Simulation summary

| Formula | Case | Method | Remark | Result |
|---|---|---|---|---|
| P21/c As2Se3(010) on F-43m ScNiBi(110) | - | r²SCAN+rVV10 | - | work of separation 1.19 J/m²; shortest distance across 2.34 Å; interface dipole 0.70 eV |
| sulfur substituting for arsenic at the Pt(001)/GaAs(001) interface | 1.56·10¹⁴ at./cm² | HSE | the reference site may not be converged; an idealized interface; the same calculation in r2SCAN failed its lab check on Si and Ge | segregation energy (from the interior of GaAs) -1.27 eV |
| K(110) coating on NaTaO3(010) | - | r²SCAN+rVV10 | - | spacing 1.82 Å |
| GeTe(110) (Fm-3m)/ZrSiO4(100) (I4_1/amd) | - | r²SCAN+rVV10 with HSE06 band edges | - | valence offset (film less substrate) 4.52 eV; conduction offset (film less substrate) -1.69 eV |
| I41/amd TbPO4(110) on R-3 CaSnF6(11-20) | - | r²SCAN+rVV10 with HSE06 band edges | 4f levels left out | valence offset (film less substrate) 2.75 eV; conduction offset (film less substrate) 2.69 eV |
| BaO2(001) (I4/mmm)/MoS2(0001) (P6_3/mmc) | - | r²SCAN+rVV10 with HSE06 band edges | - | valence offset (film less substrate) -0.28 eV; conduction offset (film less substrate) 2.13 eV |
| Er3Si5/Si(001), with segregated Sb | - | r²SCAN with HSE06 band edges | this method failed its lab check; 4f levels left out | electron barrier 0.29 eV; hole barrier 0.83 eV |
| SiO2(001) (P4_12_12) covered by NbAs(001) (I4_1md) | - | r²SCAN+rVV10 with HSE06 band edges | this method failed a lab check: a barrier's change between two metals on one substrate | electron barrier 3.18 eV; hole barrier 4.38 eV |
| Hf/N-terminated diamond(111) | - | r²SCAN | - | interface energy 0.80 J/m² |
| film of CaF2(110) (Fm-3m) on Ir(110) (Fm-3m) | - | r²SCAN+rVV10 | this method missed its lab check | static permittivity of the film along the normal 6.93 |
| film of Au(111) (Fm-3m) on BaAl2O4(0001) (P6_322) | - | r²SCAN+rVV10 | this method failed a lab check: work of separation | work of separation 1.00 J/m² |
| Pnma LaYO3(100) on Fm-3m Au(110) | - | r²SCAN+rVV10 | an idealized interface; this method failed its lab check | inverse interface capacitance with frozen ions 0.9 m²/F; added equivalent oxide thickness with frozen ions 0.3 Å |